Ni$_{12}$U$_{2}$P$_{7}$ (P$\bar{6}$) was studied in DFT (r2SCAN), where its density of states N(E) averaged over approximately E$_{F}$ ± 0.4 eV equals 0.757 states/eV per atom, its spin polarization near the Fermi level equals 19.65 % and its highest spin magnetic moment among all atomic sites equals 2.025 Bohr magnetons.
YIr$_{2}$O$_{6}$ (P$\bar{3}$1m) was studied in MACE-MPA-0 (machine-learned potential), where its cell volume per atom equals 12.7 Å3/atom.